At the PBE level, MgCuAg (No. 74) (remark: doubtful: it includes the strain energy of another functional's geometry) shows an energy of mixing from MgCu2 and MgAg2 in the Fd-3m structure of 28.51 meV/atom.